[r²SCAN molecular dynamics] rearranged form of amorphous Al2O3 with F, one impact of a neutral 15 eV Ar atom, incident along the normal, aimed at a point 0.1 Å from the middle of the widest gap between the top atoms, on a line that passes 0.39 Å from Al 1.4 Å below the top and 1.55 Å from O 0.9 Å below the top, slab at 0 K, depths below the host's highest atom, negative above it (remark: one trajectory, not a mean; a learned potential made the glass): projectile depth in the 1.3 fs snapshot = -2.51 Å, projectile depth in the 8.9 fs snapshot = -1.86 Å, projectile depth in the 16.6 fs snapshot = -1.21 Å, projectile depth in the 24.5 fs snapshot = -0.57 Å, projectile depth in the 32.4 fs snapshot = -0.10 Å, projectile depth in the 44.8 fs snapshot = -0.03 Å
[r²SCAN molecular dynamics] β-Si₃N₄(0001) carrying 6.0 nm⁻² NH₂ and 6.0 nm⁻² NH, NH₂-to-Cl exchanged at 6.0 nm⁻², one impact of a neutral 25 eV Ar atom, normal impact, in-plane distance from the aim point 0.08 Å for H (height 0.7 Å) and 0.49 Å for N (depth 0.1 Å), sample at 0 K, depths referenced to the topmost host atom, negative outward (remark: one trajectory, not a mean): projectile depth in the 35.9 fs snapshot = -1.17 Å, projectile depth in the 44.3 fs snapshot = -0.77 Å, projectile depth in the 87.8 fs snapshot = -0.32 Å, projectile depth in the 123.7 fs snapshot = -1.28 Å, projectile depth in the 169.5 fs snapshot = -3.03 Å, projectile depth in the 199.6 fs snapshot = -4.28 Å
[r²SCAN molecular dynamics] a-SiO₂ with 2.1 OSiMe3 nm⁻² and 2.1 OH nm⁻², one impact of a neutral 25 eV Ar atom, normal impact, in-plane distance from the aim point 1.65 Å for H (height 1.5 Å) and 0.92 Å for O (depth 1.2 Å), sample at 0 K, depths referenced to the topmost host atom, negative outward (remark: one trajectory, not a mean; a learned potential made the glass): projectile depth in the 37.4 fs snapshot = -0.13 Å, projectile depth in the 40 fs snapshot = 0.10 Å, projectile depth in the 77 fs snapshot = 1.96 Å, projectile depth in the 136.3 fs snapshot = 3.03 Å, projectile depth in the 225 fs snapshot = 3.13 Å, projectile depth in the 330.9 fs snapshot = 1.05 Å
[r²SCAN molecular dynamics] (100) face of TiN with no adsorbed species, one impact of a neutral 15 eV Ar atom, incidence: normal, aim offset: 0.1 Å from center of widest top-layer gap, impact parameters: 1.40 Å (N, top) and 1.58 Å (N, top), slab: 0 K, depth origin: highest host atom (negative = above) (remark: one trajectory, not a mean): projectile depth in the 66.1 fs snapshot = -1.11 Å, projectile depth in the 85.8 fs snapshot = -1.74 Å, projectile depth in the 102.6 fs snapshot = -2.44 Å, projectile depth in the 116.6 fs snapshot = -3.06 Å, projectile depth in the 130.7 fs snapshot = -3.69 Å, projectile depth in the 144.7 fs snapshot = -4.31 Å
[r²SCAN molecular dynamics] Si(100)-2×1 fully covered by Cl-Si-Si-Cl dimers, one impact of a neutral 50 eV Ar atom, incident at 55° from the normal, on a line that passes 0.91 Å from Cl 1.9 Å above the top and 1.65 Å from Si 1.2 Å below the top, slab at 0 K, depths below the host's highest atom, negative above it (remark: one trajectory, not a mean): projectile depth in the 344.4 fs snapshot = -3.98 Å
[r²SCAN molecular dynamics] bare Ge(100), with buckled dimers (p(2×2)), one impact of a neutral 50 eV Ar atom, incident along the normal, aimed at a point 0.1 Å from the middle of the widest gap between the top atoms, on a line that passes 1.88 Å from Ge 1.6 Å below the top and 0.26 Å from Ge 3.0 Å below the top, slab at 0 K, depths below the host's highest atom, negative above it (remark: one trajectory, not a mean): projectile depth in the 28.4 fs snapshot = 1.75 Å, projectile depth in the 58.1 fs snapshot = 0.96 Å, projectile depth in the 84.4 fs snapshot = -0.03 Å, projectile depth in the 122.5 fs snapshot = -1.61 Å, projectile depth in the 147.9 fs snapshot = -2.68 Å
[r²SCAN molecular dynamics] single-layer MoS₂ nanosheet, one impact of a neutral 50 eV Ar atom, polar angle of incidence 55°, impact parameters of 1.18 Å and 1.53 Å with respect to two first-layer S atoms, surface temperature 0 K, depth counted downward from the top host atom (remark: one trajectory, not a mean): projectile depth in the 26.5 fs snapshot = -1.45 Å, projectile depth in the 27.5 fs snapshot = -1.40 Å, projectile depth in the 41.7 fs snapshot = -1.11 Å, projectile depth in the 58.2 fs snapshot = -1.53 Å, projectile depth in the 80 fs snapshot = -2.75 Å, projectile depth in the 96 fs snapshot = -3.79 Å
[r²SCAN molecular dynamics] hydroxylated monoclinic HfO2(001), with 7.6 bridging OH per nm², one impact of a neutral 25 eV Ar atom, incident along the normal, aimed at a point 0.1 Å from the highest Hf atom, on a line that passes 1.83 Å from O at the top and 1.78 Å from O 0.3 Å below the top, slab at 0 K, depths below the host's highest atom, negative above it (remark: one trajectory, not a mean): projectile depth in the 1.2 fs snapshot = -3.20 Å, projectile depth in the 7.1 fs snapshot = -2.55 Å, projectile depth in the 13 fs snapshot = -1.90 Å, projectile depth in the 18.9 fs snapshot = -1.26 Å, projectile depth in the 26.3 fs snapshot = -0.55 Å, projectile depth in the 30.5 fs snapshot = -0.33 Å